Calculated properties

formula; space group; functional; remark; onset of direct absorption at 1 per μm [eV]; calculated onset above band gap [eV]; onset of direct absorption at 10 per μm [eV]; direct absorption at 589 nm [per μm]; efficiency of an ideal solar cell 0.5 μm thick by direct absorption [%]
Rb8Fe2O7; P21/c; r2SCAN+U shifted to the HSE06 gap; -; 3.03; 0.13; 4.40; 0.00; 4.0
VSrTl₂Cl₆; R3̄, no. 148; r2SCAN+U+rVV10 shifted to the HSE06 gap; -; 3.86; 0.33; 5.51; 0.00; 0.3
Li5VO4F; Cc; r2SCAN+U shifted to the HSE06 gap; -; 3.13; 0.12; 5.93; 0.00; 1.6
MnLi₃O₂F₂; Cmmm, no. 65; r2SCAN+U shifted to the HSE06 gap; -; 4.81; 0.05; 5.51; 0.00; 0.0
LaGdCu2O2S2; P4mm; r2SCAN shifted to the HSE06 gap; -; 2.82; 0.06; 3.39; 0.00; 6.9
Cs2NaFe(CN)6; P21/c; r2SCAN shifted to the HSE06 gap; -; 3.15; 0.08; 4.74; 0.00; 0.8
alpha-NiMoO4; C2/m; r2SCAN+U shifted to the HSE06 gap; -; 4.26; 0.19; 4.50; 0.00; 0.0
NaSc2UO6; R3; r2SCAN+U shifted to the HSE06 gap; -; 3.86; 0.03; 5.34; 0.00; 0.1
FeY₂SbO₇; Imma, no. 74; r2SCAN+U shifted to the HSE06 gap; -; 3.60; 0.20; 4.53; 0.00; 0.8
Al₂MgBr₈; C2/c, no. 15; r2SCAN+rVV10 shifted to the HSE06 gap; -; 5.35; 0.15; 6.19; 0.00; 0.0
GaNbF6; R-3; r2SCAN shifted to the HSE06 gap; -; 4.26; 0.00; 4.38; 0.00; 0.0
Tutton salt Tl₂Mn(SeO₄)₂·6H₂O; -; r2SCAN+U shifted to the HSE06 gap; -; 4.85; 0.47; 6.03; 0.00; 0.0
Bi₂CaF₈; C2/m, no. 12; r2SCAN shifted to the HSE06 gap; -; 6.37; 0.50; 6.44; 0.00; 0.0
NaTmGeO4; Pnma; r2SCAN shifted to the HSE06 gap; 4f levels left out; 5.73; 0.18; 6.53; 0.00; 0.0
MgBiCsBr₆; P312, no. 149; r2SCAN+rVV10 shifted to the HSE06 gap; -; 4.45; 0.06; 4.50; 0.00; 0.0
C₉H₁₁ClN₂O; P1̄, no. 2; r2SCAN+rVV10 shifted to the HSE06 gap; -; 3.95; 0.28; 4.05; 0.00; 0.2
UCs₂I₂Cl₄; I4/mmm, no. 139; r2SCAN+U shifted to the HSE06 gap; -; 3.13; 0.06; 5.10; 0.00; 1.3
LiGaSnO4; Imma; r2SCAN shifted to the HSE06 gap; -; 5.02; 0.50; 5.50; 0.00; 0.0
CsVO₅P; P2₁2₁2₁, no. 19; r2SCAN+U shifted to the HSE06 gap; -; 4.43; 0.06; 6.43; 0.00; 0.0
Rb₃SO₄F; I4/mcm, no. 140; r2SCAN shifted to the HSE06 gap; -; 8.12; 1.05; 9.05; 0.00; 0.0
VCa₅N₅; Pbcm, no. 57; r2SCAN shifted to the HSE06 gap; -; 2.91; 0.12; 3.33; 0.00; 5.5
SnCsIF₂; Pm, no. 6; r2SCAN+rVV10 shifted to the HSE06 gap; -; 3.61; 0.00; 3.78; 0.00; 0.8
AuCdKS₂; P2/c, no. 13; r2SCAN+rVV10 shifted to the HSE06 gap; -; 3.61; 0.63; 4.01; 0.00; 0.8
silver metaphosphate; P2₁/c, no. 14; r2SCAN shifted to the HSE06 gap; -; 4.67; 0.84; 6.31; 0.00; 0.0